DFT results

We ran optB88-vdW//r2SCAN+rVV10 on tricarbonyl(trimethylenemethane)ruthenium adsorbed on a full inhibitor layer of butanal (bound by butanal → C4H7O* + ½ H2; 5.4 per nm²) on Pt(111) (clean surface) (1.67 nm² cell) (remark: not checked against measurements; the reference layer relaxed to a lower form) and found that its molecular adsorption energy, E(surface + molecule) − E(surface) − E(molecule) is -0.53 eV.
We ran transition-state theory on rev-vdW-DF2//r2SCAN+rVV10 on HfCl4 adsorbed on a full inhibitor layer of ethanol (bound by EtOH + OH* → C2H5O* + H2O; 3.4 per nm²) on a-MoO3 with 4.1 OH/nm² (Mo native oxide model) (1.46 nm² cell) (remark: not checked against measurements; one patch of a glass that a learned potential made; with estimated vibrations) and found that its kB T² d ln k_des/dT for molecular desorption at 250 °C is 1.43 eV, its log10 of the rate coefficient for molecular desorption in s⁻¹ at 150 °C is 0.7, its log10 of the rate coefficient for molecular desorption in s⁻¹ at 250 °C is 4.0 and its log10 of the rate coefficient for molecular desorption in s⁻¹ at 350 °C is 6.2.
When the reaction [C4H9S]* + Ru(tmm)(CO)3 → [C4H9S]Ru(tmm)(CO)2* + CO (Ru(tmm)(CO)3 = tricarbonyl(trimethylenemethane)ruthenium) at a full inhibitor layer of butanethiol (bound by BuSH + OH* → C4H9S* + H2O; 5.8 per nm²), less one molecule per cell, on hydroxylated (0001) surface of hexagonal La2O3 with 10.0 OH groups per nm² (1.20 nm² cell, gas at 10 Pa) is calculated with transition-state theory on optB88-vdW//r2SCAN+rVV10 (remark: not checked against measurements; a higher saddle may lie on the way; a spectator ligand has slipped on or left its metal; an unconfirmed saddle; other bonds change too; the slab has a lower form; the surface has many forms, and lower ones may exist; with estimated vibrations), the Arrhenius activation energy of the reaction from the adsorbed state at 250 °C is 3.26 eV, the log k (base 10, k in s⁻¹) for the surface reaction from the adsorbed state at 250 °C is -19.1, the log10 kr (reverse reaction, kr in s⁻¹) at 250 °C is 5.3 and the log10 of the probability of reaction per gas-surface collision at 250 °C is -29.5.
We ran r2SCAN+rVV10 on the reaction Ru(acac)(CO)2* + H2 → RuH(CO)2* + Hacac on amorphous SiO2 with 4.1 OH per nm², carrying the product of O-H* + Ru(acac)2(CO)2 → O-Ru(acac)(CO)2* + Hacac (1.45 nm² cell) (remark: one patch of a glass that a learned potential made; the precursor's own reaction is doubtful; the slab has a lower form) and found that its newly formed Ru-H bond length in the product is 1.55 Å.
When the reaction [C6H6N]* + TiI4 → I* + [C6H6N]TiI3 at a full inhibitor layer of aniline (bound by aniline → C6H6N* + ½ H2; 5.4 per nm²) on Cu(111) (clean surface) (1.48 nm² cell, gas at 10 Pa) is calculated with transition-state theory on rev-vdW-DF2//r2SCAN+rVV10 (remark: not checked against measurements; a lower path may exist; from a constrained structure, not a true saddle; with estimated vibrations), the log k (base 10, k in s⁻¹) for the surface reaction from the adsorbed state at 400 °C is -34.5.
We ran r2SCAN+rVV10 on the reaction HfCl4 → HfCl3* + Cl* at a full inhibitor layer of CF3C2H4SH (bound by CF3C2H4SH → C3H4SF3* + ½ H2; 5.7 per nm²) on Ru(0001) (clean surface) (1.57 nm² cell) (remark: not checked against measurements; an inhibitor lifts off the surface, over an unknown barrier; includes a rearrangement of the surface; the inhibitors move aside, over an unknown barrier; the top may be a constrained point on the way into the layer) and found that its TS energy relative to separated reactants is 2.71 eV and its inhibitor-induced shift in transition-state energy (inhibited minus uninhibited surface, each at its best site) is 5.53 eV.
We ran r2SCAN+rVV10 on MoOCl4 adsorbed on fluorine-functionalized amorphous HfO2 at a coverage of 6.7 F/nm² (1.19 nm² cell) (remark: one patch of a glass that a learned potential made; the slab has a lower form) and found that its Δμ per cell on adsorption (positive for positive end outward) is 0.16 e Å, its ZPE correction to the adsorption energy is 0.03 eV and its ΔS_ads (harmonic, 250 °C, 1 bar) is -187 J/(mol K).
We ran optB88-vdW//r2SCAN+rVV10 on the reaction MoO2(acac)2 → C10H13MoO6* + H* (by C-H scission, on the surface's metal atoms; MoO2(acac)2 = bis(acetylacetonato)dioxomolybdenum) at a full inhibitor layer of aniline (bound by aniline → C6H6N* + ½ H2; 4.5 per nm²), less one molecule per cell, on bare TiN(100) (1.78 nm² cell) (remark: not checked against measurements; other bonds change too) and found that its E(adsorbed products) − E(separated reactants) is -0.44 eV.